First-principles data

Q: What does DFT-PBEsol give for α-Ti in P63/mmc (-1.6% biaxial strain in the (0001) plane)?
A: The strain normal to the (0001) plane is 1.429 %.

Task: estimate the DFT-PBEsol result for delafossite silver indium oxide (+1% isotropic strain within the (0001) plane).
Answer: strain normal to the (0001) plane -0.565 %

Task: estimate the DFT-PBEsol result for Zn2STe in No. 160 (+2.25% isotropic strain within the (0001) plane).
Answer: strain normal to the (0001) plane -1.368 %

Q: What does DFT-PBEsol give for InGaN2 in No. 166 (-2% isotropic strain within the (0001) plane)?
A: The strain normal to the (0001) plane is 0.949 %.

Q: What does DFT-PBEsol give for MgZnSe2 in P3m1 (+1% biaxial strain in the (0001) plane)?
A: The strain normal to the (0001) plane is -0.780 %.

Task: estimate the DFT-PBEsol result for Y2C (diyttrium carbide) in No. 166 (+1.5% isotropic strain within the (0001) plane).
Answer: strain normal to the (0001) plane -0.620 %

Q: What does DFT-PBEsol give for 2H-zinc sulfide (+1.6% isotropic strain within the (0001) plane)?
A: The strain normal to the (0001) plane is -0.977 %.

Task: estimate the DFT-PBEsol result for zincite (zinc oxide) (+3.6% isotropic strain within the (0001) plane).
Answer: strain normal to the (0001) plane -4.055 %

Q: What does DFT-r2SCAN give for delafossite CuRhO2 in R-3m (-0.8% biaxial strain in the (0001) plane)?
A: The strain normal to the (0001) plane is 0.606 %.

Task: estimate the DFT-PBEsol result for MgGeN2 (magnesium germanium nitride) in No. 156 (-0.8% isotropic strain within the (0001) plane).
Answer: strain normal to the (0001) plane 0.383 %

Q: What does DFT-r2SCAN give for HfSiC2 in No. 160 (-1.2% isotropic strain within the (0001) plane)?
A: The strain normal to the (0001) plane is 0.607 %.

Q: What does DFT-r2SCAN give for AlB2N2P in No. 156 (-3% isotropic strain within the (0001) plane)?
A: The strain normal to the (0001) plane is 0.927 %.

Task: estimate the DFT-PBEsol result for CaMg2Sb2 in No. 164 (-0.5% isotropic strain within the (0001) plane).
Answer: strain normal to the (0001) plane 0.334 %

Task: estimate the DFT-PBEsol result for MgZnO2 in No. 160 (-0.75% isotropic strain within the (0001) plane).
Answer: strain normal to the (0001) plane 0.572 %

Task: estimate the DFT-PBEsol result for GaBP2 in No. 156 (+2.4% isotropic strain within the (0001) plane).
Answer: strain normal to the (0001) plane -0.597 %

Task: estimate the DFT-PBEsol result for 4H-silver in No. 194 (-1.5% isotropic strain within the (0001) plane).
Answer: strain normal to the (0001) plane 1.161 %